Simulation summary

- RhBi4 (P4/nbm), (110) surface, 6.6 Å film: GGA-PBEsol DOS near EF (about ±0.2 eV) 0.443 states/eV per atom